Computed values

4H-SiC [P63mc], Sc on Si's site next to Ti on Si's site, 4H polytype, charge 0, spin 1/2, on the quasi-cubic site of Si and the quasi-cubic site of Si, about C1 symmetry, nucleus: Si with 4 C at 1.86 to 1.88 Å, 1.86 Å from the atom with the most spin, mean of 2 alike; DD-PBE0 on HSE06 geometries (remark: the isotropic part lacks core polarization); ²⁹Si a_iso: 25.0 MHz; axial spin-dipolar term b of the ²⁹Si A-tensor (A∥ = a_iso + 2b): 0.48 MHz
diamond cubic silicon, Zn_Si-Liᵢ associate, charge 0, spin 1/2, about C1 symmetry, nucleus: Si with 3 Si at 2.33 to 2.37 Å, 1 Zn at 2.50 Å and 1 Li at 2.68 Å, with the most spin; DFT-HSE06 (remark: probably depends on the cell's size; the isotropic part lacks core polarization); ²⁹Si a_iso: -73.6 MHz; axial spin-dipolar term b of the ²⁹Si A-tensor (A∥ = a_iso + 2b): -26.4 MHz